Computed values

K<sub>5</sub>NaMnCl<sub>8</sub> (Immm) was studied in DFT (PBEsol), where its average nearest-neighbor distance around K (CN = 6) equals 3.081 Å.